First-principles data

Sc5PS4 in Immm | r²SCAN | elastic shear modulus: 63 GPa | Young's modulus: 158 GPa